First-principles data

| compound | symmetry | theory | result |
|---|---|---|---|
| Y8PtTe4Se3 | R-3m | r2SCAN+rVV10 | N_4d(EF) of Y in states/(eV·Y atom) 0.58; N_5d(EF) of Pt in states/(eV·Pt atom) 0.050; N_5s(EF) of Te in states/(eV·Te atom) 0.004; N_5p(EF) of Te in states/(eV·Te atom) 0.080; N_4p(EF) of Se in states/(eV·Se atom) 0.039 |
| NaAu2Ga4 | Pnma | r²SCAN | N_5d(EF) of Au in states/(eV·Au atom) 0.072; N_4s(EF) of Ga in states/(eV·Ga atom) 0.063; N_4p(EF) of Ga in states/(eV·Ga atom) 0.27 |
| Nb2FeAu | P4/mmm | r²SCAN | N_4d(EF) of Nb in states/(eV·Nb atom) 1.00; N_3d(EF) of Fe in states/(eV·Fe atom) 0.68; N_5d(EF) of Au in states/(eV·Au atom) 0.14 |
| Sr2Pt2In | C2/c | r²SCAN | N_4d(EF) of Sr in states/(eV·Sr atom) 0.25; N_5d(EF) of Pt in states/(eV·Pt atom) 0.16; N_5s(EF) of In in states/(eV·In atom) 0.030; N_5p(EF) of In in states/(eV·In atom) 0.65 |
| Fe6NiP4 | P-6m2 | r²SCAN | N_3d(EF) of Fe in states/(eV·Fe atom) 0.69; N_3d(EF) of Ni in states/(eV·Ni atom) 0.54; N_3p(EF) of P in states/(eV·P atom) 0.13 |
| ZrSiAs | P4/nmm | r²SCAN | N_4d(EF) of Zr in states/(eV·Zr atom) 0.38; N_3p(EF) of Si in states/(eV·Si atom) 0.18; N_4s(EF) of As in states/(eV·As atom) 0.010; N_4p(EF) of As in states/(eV·As atom) 0.27 |
| Pd6AuAl | P4/mmm | r²SCAN | N_4d(EF) of Pd in states/(eV·Pd atom) 0.97; N_5d(EF) of Au in states/(eV·Au atom) 0.20; N_3p(EF) of Al in states/(eV·Al atom) 0.18 |
| Y8Pt3Se4S | R-3m | r²SCAN | N_4d(EF) of Y in states/(eV·Y atom) 0.96; N_5d(EF) of Pt in states/(eV·Pt atom) 0.14; N_4p(EF) of Se in states/(eV·Se atom) 0.10; N_3p(EF) of S in states/(eV·S atom) 0.063 |